Calculated properties

crystal; symmetry; case; theory; computed E_gap [eV]
SnS2; -; 2D sheet, +1% biaxial strain in its plane; PBE+D3; 1.63
orthorhombic MgZnSSe; Pmm2, orthorhombic; -1% uniaxial strain along [001]; r²SCANh; 3.16